CF4 phase II / HSE06 / theoretical minimum direct band gap 11.87 eV
SnO2 in Pbca / HSE06 / theoretical minimum direct band gap 3.08 eV; vs observed: SnO2 (rutile, P42/mnm): band gap 3.5 eV
ZnCo2Se4 in C2/m / HSE06 / theoretical minimum direct band gap 0.50 eV
HfZr2TiO8 in P21 / HSE06 / theoretical minimum direct band gap 4.09 eV